First-principles data

Ba2BiAlTe5 in Cmc21
functional: r2SCAN+rVV10
C11: 68.0 GPa
C12: 20.4 GPa
C13: 28.1 GPa
C22: 41.2 GPa
C23: 27.1 GPa
C33: 41.7 GPa